Computed values

r2SCAN shifted to the HSE06 gap gives La2TiVN5 (space group Cmc21) a refractive index at 589 nm (along a) of 3.48, a refractive index at 589 nm (along b) of 3.26 and a refractive index at 589 nm (along c) of 3.10.
r2SCAN+rVV10 shifted to the HSE06 gap predicts that Ba2SrBi2 (space group Cmc2_1) has a refractive index at 589 nm (along a) of 3.62, a refractive index at 589 nm (along b) of 4.07 and a refractive index at 589 nm (along c) of 4.20.
r2SCAN shifted to the HSE06 gap + SOC gives Pb2SnSe3 (space group Immm) a refractive index at 589 nm (along a) of 5.29, a refractive index at 589 nm (along b) of 4.69 and a refractive index at 589 nm (along c) of 5.30.
r2SCAN+rVV10 shifted to the HSE06 gap predicts that MgGa2Te2Se2 (space group P1) has a refractive index at 589 nm (at 12° from a) of 2.87, a refractive index at 589 nm (nearly perpendicular to the ac plane) of 2.89 and a refractive index at 589 nm (at 33° from c) of 3.00.
r2SCAN+rVV10 shifted to the HSE06 gap predicts that Cs2PuI5Cl (space group I4mm) has a refractive index at 589 nm (across c) of 1.80 and a refractive index at 589 nm (along c) of 1.58.
r2SCAN shifted to the HSE06 gap predicts that Rb4Tc6S13 (space group C2/c) has a refractive index at 589 nm (at 32° from a) of 3.32, a refractive index at 589 nm (along b) of 3.55 and a refractive index at 589 nm (at 41° from c) of 3.70.
r2SCAN shifted to the HSE06 gap gives KCaBiF6 (space group P-6) a refractive index at 589 nm (across c) of 1.66 and a refractive index at 589 nm (along c) of 1.68.
r2SCAN+rVV10 shifted to the HSE06 gap predicts that CdSb2 (space group I4_122) has a refractive index at 589 nm (across c) of 5.86 and a refractive index at 589 nm (along c) of 5.63.
r2SCAN+rVV10 shifted to the HSE06 gap gives Cm2SeCl4 (space group C2/c) a refractive index at 589 nm (along b) of 2.12, a refractive index at 589 nm (at 11° from a) of 2.15 and a refractive index at 589 nm (at 18° from c) of 2.21.
r2SCAN shifted to the HSE06 gap + SOC gives BaHfTe3 (space group Pnma) a refractive index at 589 nm (along a) of 3.47, a refractive index at 589 nm (along b) of 3.61 and a refractive index at 589 nm (along c) of 3.82.
r2SCAN+rVV10 shifted to the HSE06 gap gives Se (selenium) (space group C222_1) a refractive index at 589 nm (along a) of 3.55, a refractive index at 589 nm (along b) of 3.03 and a refractive index at 589 nm (along c) of 3.73. In the lab, Se (hexagonal, P3121) shows a refractive index of 3.7 (at 4000 nm, along c). In the lab, Se (trigonal, P3121) shows a refractive index of 2.737 (single crystal, at 1150 nm, in the basal plane, 296 K).
r2SCAN shifted to the HSE06 gap + SOC gives Ba2BiAt (space group R-3m) a refractive index at 589 nm (across c) of 2.70 and a refractive index at 589 nm (along c) of 3.06.
r2SCAN+rVV10 shifted to the HSE06 gap gives CsCdNpSe3 (space group Cmcm) a refractive index at 589 nm (along a) of 3.03, a refractive index at 589 nm (along b) of 2.31 and a refractive index at 589 nm (along c) of 2.57.
r2SCAN+rVV10 shifted to the HSE06 gap predicts that Ba3BPS7 (space group Pnma) has a refractive index at 589 nm (along a) of 2.18, a refractive index at 589 nm (along b) of 2.29 and a refractive index at 589 nm (along c) of 2.29.
r2SCAN shifted to the HSE06 gap predicts that NaNb3O8 (sodium triniobate) (space group Pmmn) has a refractive index at 589 nm (along a) of 2.03, a refractive index at 589 nm (along b) of 2.14 and a refractive index at 589 nm (along c) of 2.03.
r2SCAN+rVV10 shifted to the HSE06 gap gives AgUBr6 (space group P-31m) a refractive index at 589 nm (across c) of 2.20 and a refractive index at 589 nm (along c) of 2.51.